ordered inverse spinel Zn$_2$SnO$_4$ (P4$_1$22, No. 91), gold interstitial by DFT-r2SCAN (remark: the guest may have taken a host atom's site; this charge state isn't settled) -> distance from the Au atom to its nearest neighbour, O (charge +3) 2.01 Å
normal spinel MgAl$_2$O$_4$, gold substitutional on aluminum by DFT-r2SCAN (remark: this charge state isn't settled) -> distance from the Au atom to its nearest neighbour, O (charge +1) 2.02 Å, displacement of the Au atom from the lattice site (charge +1) 0.02 Å, distance from the Au atom to its nearest neighbour, O (charge -2) 2.11 Å, displacement of the Au atom from the lattice site (charge -2) 0.77 Å, distance from the Au atom to its nearest neighbour, O (charge -4) 2.53 Å, displacement of the Au atom from the lattice site (charge -4) 0.72 Å
bromellite (BeO), gold interstitial by DD-RSH-CAM -> distance from the Au atom to its nearest neighbour, O (charge +4) 1.93 Å, distance from the Au atom to its nearest neighbour, O (charge +3) 1.84 Å, distance from the Au atom to its nearest neighbour, O (charge +2) 1.90 Å, distance from the Au atom to its nearest neighbour, O (charge +1) 1.86 Å
α-quartz GeO2 (P3121), interstitial Au by DFT-HSE06 -> distance from the Au atom to its nearest neighbour, O (charge +3) 1.93 Å, distance from the Au atom to its nearest neighbour, O (charge +2) 2.02 Å, distance from the Au atom to its nearest neighbour, O (charge +1) 2.04 Å, distance from the Au atom to its nearest neighbour, Ge (charge -1) 2.29 Å